Within PBEsol, a neutral O interstitial in PtPd8 (space group I4/mmm) (27-atom cell, Pd-rich) is found to have a formation energy of 1.26 eV.
A neutral Al antisite on the In site (Al_In) (site 3 of 3) in ordered In₀.₃₇₅Ga₀.₅Al₀.₁₂₅As (space group Amm2) (32-atom cell, from the pure elements) was studied in SCAN+rVV10 (remark: doubtful: it includes the strain energy of another functional's geometry), where its formation energy equals -0.43 eV.
Within PBEsol+D3(BJ), a neutral Sb-on-As antisite (site 3 of 3) in Al7As3Sb4 (space group R3m) (42-atom cell, from the pure elements) (remark: doubtful: it includes the strain energy of another functional's geometry) is found to have a formation energy of 0.39 eV.
Within r²SCAN+SOC, a neutral Pd antisite on the Au site (Pd_Au) in CuAu₂Pd₅ (space group I4/mmm) (32-atom cell, from the pure elements) (remark: doubtful: it includes the strain energy of another functional's geometry) is found to have a formation energy of 0.32 eV.
A neutral Ag antisite on the La site (Ag_La) in AgRh₄La₂As₃ (space group P-4m2) (30-atom cell, from the pure elements) was studied in PBEsol (remark: doubtful: it relaxed to a cell whose proportions differ from the given one's by over 8%), where its formation energy equals 3.00 eV.
A neutral Pt vacancy (site 1 of 4) in Ca2Pt7ZnP3 (space group I-4m2) (26-atom cell, from the pure elements) was studied in rev-vdW-DF2 (remark: doubtful: it includes the strain energy of another functional's geometry), where its formation energy equals 1.51 eV.
Within PBEsol, a neutral Nb antisite on the Mo site (Nb_Mo) (site 1 of 5) in Mo₅Nb₃CN₇ (space group Pm) (32-atom cell, from the pure elements) is found to have a formation energy of -1.28 eV.
Within SOGGA, a neutral missing Fr atom (V_Fr) in Fr₂HCl (space group R-3m) (28-atom cell, from the pure elements) (remark: doubtful: it includes the strain energy of another functional's geometry) is found to have a formation energy of 2.80 eV.
Within PET-OMat-S (machine-learned potential), a neutral Li antisite on the Zn site (Li_Zn) in GaZn₂LiO₄ (space group I-42m) (32-atom cell, from the pure elements) is found to have a formation energy of 0.52 eV.
A neutral missing Zn atom (V_Zn) (next to 10 Zn) in Zn₁₁PdZr (space group P-1) (26-atom cell, from the pure elements) was studied in PET-OMAD-S (machine-learned potential), where its formation energy equals 0.81 eV.
Within HSE06, a neutral native Mn interstitial (Mnᵢ) in MnRaTeO₆ (space group P312) (27-atom cell, from the pure elements) (remark: doubtful: it includes the strain energy of another functional's geometry) is found to have a formation energy of -0.42 eV.
A neutral missing C atom (V_C) (next to 3 Mo and 3 Zr) in MoTa₂Zr₂C₅ (space group C2/m) (30-atom cell, from the pure elements) was studied in r2SCAN, where its formation energy equals -0.01 eV.
A neutral missing B atom (V_B) in FeMn₂B₂ (space group P4/mbm) (40-atom cell, from the pure elements) was studied in PET-OMat-S (machine-learned potential), where its formation energy equals 1.62 eV.
A neutral native Sr interstitial (Srᵢ) in SnSr₂O₄ (space group Pbam) (28-atom cell, from the pure elements) was studied in r2SCAN (remark: doubtful), where its formation energy equals 3.51 eV.
A neutral native Sr interstitial (Srᵢ) in Pd₄LaSr₃ (space group P4/mmm) (32-atom cell, from the pure elements) was studied in PET-OMAD-S (machine-learned potential), where its formation energy equals 2.86 eV.
Within BEEF-vdW, a neutral missing Fe atom (V_Fe) in clinopyroxene FeNaGe₂O₆ (40-atom cell, from the pure elements) (remark: not the ground state; doubtful: it includes the strain energy of another functional's geometry) is found to have a formation energy of 4.89 eV.